* BaNp2F8 [C2/m]: r2SCAN+U nearest neighbours (Np–F) 2.37 Å, nearest neighbours (Ba–F) 2.69 Å
* rhombohedral Sn3La8Te4S [R-3m]: r2SCAN+rVV10 nearest neighbours (La–S) 3.12 Å, nearest neighbours (La–Sn) 3.18 Å, nearest neighbours (La–Te) 3.26 Å
* monoclinic SnAgYTe3 [P21/m]: r2SCAN+rVV10 nearest neighbours (Ag–Te) 2.80 Å, nearest neighbours (Y–Te) 3.07 Å, nearest neighbours (Sn–Te) 3.24 Å
* monoclinic GaCu2Ca8 [Cm]: r2SCAN nearest neighbours (Ca–Cu) 3.04 Å, nearest neighbours (Ca–Ga) 3.18 Å
* orthorhombic Fe2CeGeN [Cmcm]: r2SCAN nearest neighbours (Fe–N) 1.88 Å, nearest neighbours (Fe–Ge) 2.46 Å, nearest neighbours (Ce–N) 2.63 Å
* tetragonal GaCu2Y5 [I4/mcm]: r2SCAN nearest neighbours (Cu–Cu) 2.72 Å, nearest neighbours (Y–Cu) 2.92 Å, nearest neighbours (Y–Ga) 3.21 Å
* monoclinic In3V4Ti2N3 [C2/c]: r2SCAN nearest neighbours (Ti–N) 2.05 Å, nearest neighbours (V–N) 2.05 Å, nearest neighbours (Ti–In) 2.93 Å
* BaNi4P2 [R-3m]: r2SCAN nearest neighbours (Ni–P) 2.21 Å, nearest neighbours (Ba–P) 3.27 Å
* Ti2NbIr [Fm-3m]: r2SCAN nearest neighbours (Ti–Ir) 2.73 Å, nearest neighbours (Ti–Nb) 2.73 Å
* tetragonal Pt3VCa2Si4 [P-4m2]: r2SCAN nearest neighbours (Pt–Si) 2.43 Å, nearest neighbours (V–Si) 2.49 Å, nearest neighbours (Ca–Si) 3.17 Å
* monoclinic V2ZrLi3Se6 [C2/m]: r2SCAN nearest neighbours (V–Se) 2.57 Å, nearest neighbours (Li–Se) 2.67 Å, nearest neighbours (Zr–Se) 2.67 Å
* monoclinic Ga2Mg3La2 [C2/m]: r2SCAN nearest neighbours (Mg–Ga) 2.76 Å, nearest neighbours (La–Ga) 3.20 Å